DFT results

formula	symmetry	case	functional	remark	result
Ni3HfGe2	P6_3/mmc, No. 194	-	r2SCAN	-	lattice constant a 4.042 Å; lattice constant c 11.29 Å; density 10.39 g/cm³; mean distance to the nearest neighbour 2.456 Å; shortest distance between two atoms 2.368 Å
(001)-oriented PdRu6Nb5 surface	Immm, No. 71	film thickness 12.7 Å	r2SCAN	-	surface energy 2.6 J/m²
AgScF4	P2_1/c, No. 14	-	PBEsol	-	formation energy -2.9 eV per atom
Y5Si3	Fmmm, No. 69	Ga_{Si} (10-fold site), site fraction 1/12	optB88-vdW	-	density of states within about 0.4 eV of the Fermi level 1.100 states/eV per atom
Ni11AsSi4	Amm2, No. 38	pair in the close arrangement	SevenNet-l3i5 (machine-learned potential)	-	interaction energy of the pair (negative for attraction) 0.014 eV
GaSrBa2O	P4/mmm, No. 123	-	SevenNet-l3i5 (machine-learned potential)	-	bulk modulus 28 GPa
VTi5C3N3	Pm, No. 6	-	PBEsol	-	density of states within about 0.4 eV of the Fermi level 0.375 states/eV per atom
Co3Ir5Ru4	P3m1, No. 156	Cu_{Ru} (site 1 of 4), 25% Cu doping	AM05	-	density of states within about 0.4 eV of the Fermi level 1.077 states/eV per atom; spin polarisation near the Fermi level -4.36 %; net spin moment of the cell 4.683 μB; largest spin moment on one atom 1.420 μB
W3GeSi5	Fmm2, No. 42	neutral Ge_{Si} (next to 5 Si and 5 W), relative to the pure elements, supercell of 27 atoms	r2SCAN	-	formation energy 0.8 eV
Zn3Cd2Se5	I-4m2, No. 119	Ga_{Zn} (site 1 of 2), site fraction 1/9	r2SCAN	-	substitution energy 1.5 eV
Cu4Sc2YMg	R-3m, No. 166	neutral Y_{Mg}, relative to the pure elements, supercell of 32 atoms	HSE06	doubtful: it includes the strain energy of another functional's geometry	formation energy 0.5 eV
TiRuO3	P21/m	Sn substituting for Ti, 1 in 8	r2SCAN	-	lattice constant a 5.473 Å; lattice constant b 3.163 Å; lattice constant c 7.106 Å; mean distance from the doped site to its 7 nearest neighbours 2.212 Å; change in volume per atom 1.631 %
Al2Se2S	P1, No. 1	-	PBEsol	doubtful: it relaxed to a cell whose proportions differ from the given one's by over 8%	calculated band gap 1.6 eV
Al3GaP2As2	Cmm2, No. 35	neutral V_{P}, relative to the pure elements, supercell of 32 atoms	WC	doubtful: it includes the strain energy of another functional's geometry	formation energy 3.9 eV
Cd2Rb2SSe2	C2/m, No. 12	-	HSE06	-	shortest distance between two atoms 2.485 Å
(11-20)-oriented PdTi2N surface	R-3m, No. 166	film thickness 8.8 Å	PBEsol	-	work function 3.5 eV
NaCd2GaO4	I-42m	neutral Na vacancy, 40-atom cell, from the pure elements	PBEsol	-	formation energy 4.2 eV
InPt5	-	slab cut parallel to the (010) plane, slab thickness ca. 8 Å, Miller indices {110} in the underlying cubic lattice, Au substitution at the outermost Pt positions	HSE06	-	density of states within about 0.2 eV of the Fermi level 0.462 states/eV per atom
K2HgTe2	C2/m	(010) surface, 14.1 Å film	HISS	-	ionization energy 5.4 eV
Pt2Ti2S6TeSe	P1, No. 1	-	MACE-MPA-0+D3(BJ) (machine-learned potential)	-	shear modulus (Hill average) 22.23 GPa; Young's modulus (Hill average) 57.63 GPa; highest zone-centre vibration of the computed cell 369.9 cm⁻¹; Poisson's ratio (Hill average) 0.296
Ga2Mg2S5	P-3m1, No. 164	-	r²SCAN-L	-	calculated widest gap near the Fermi level 1.637 eV; calculated gap between filled and empty levels 1.637 eV
(110)-oriented AlRhRuTi surface	F-43m, No. 216	film thickness 6.4 Å	PBEsol	-	surface energy 2.7 J/m²
SnZrS4	P2_1/m, No. 11	two-dimensional structure, 2 monolayers	TASK	-	ionization energy 7.1 eV
CoZr2S4	Cm, No. 8	-	PBEsol	-	volume 18 Å³ per atom
WPd7	I4/mmm	-	HSE06	-	formation energy -0.1 eV per atom
(10-11)-oriented Ti2Se3 surface	R-3c, No. 167	film thickness 10.3 Å	LDA	doubtful: it includes the strain energy of another functional's geometry	surface energy 1.0 J/m²
RhTlCs2Cl6	Fm-3m, No. 225	Te_{Cl}, site fraction 1/24	PBEsol	-	net spin moment of the cell 1 μB; largest spin moment on one atom 0.313 μB
(001)-oriented AlHf8 surface	I4/mmm, No. 139	film thickness 8.5 Å	optB88-vdW	doubtful: it includes the strain energy of another functional's geometry	surface energy 1.9 J/m²
HfPt6Ga	P4/mmm	-	PBEsol	-	volume 15 Å³ per atom
MgAs2	I4_122, No. 98	-	HSEsol	-	calculated widest gap near the Fermi level 1.412 eV; calculated gap between filled and empty levels 1.412 eV
TaNbPd	P4/nmm	neutral Nb-on-Ta antisite, 24-atom cell, from the pure elements	PBEsol	-	formation energy 0.1 eV
NiMg2O3	P-3m1, No. 164	neutral V_{Mg}, cell size N_atoms = 54	PBEsol+SOC	-	net spin moment of the cell 15.99 μB; largest spin moment on one atom 1.516 μB; largest orbital moment on one atom, in size 0.136 μB